amorphous SiO₂ with 4.1 OH/nm², band of the wag of CH2 bonded to C and Si (one mode per cell) at the reacting site after the step O-H* + Si(nPr)Cl3 → O-Si(nPr)Cl2* + HCl, 1.5 nm² surface cell / rev-vdW-DF2 (remark: not checked against measurements; one small patch, and a learned potential made the glass; the product may have lower forms) / absolute IR intensity A per cell (E-field perpendicular to the surface): 8.8 km/mol
clean p(2×2)-reconstructed Si(100) surface with asymmetric dimers, band of the skeletal bend at N bonded to two C and Si (mixed with the motion of the slab's own bonds; the higher in wavenumber of 2 such; one mode per cell) at the reacting site after the step Hf(NEtMe)4 → Hf(NEtMe)3* + NEtMe*, 1.2 nm² surface cell / rev-vdW-DF2 (remark: not checked against measurements; the product may have lower forms; less sure, as it couples to atoms that were held) / absolute IR intensity A per cell (E-field perpendicular to the surface): 0.5 km/mol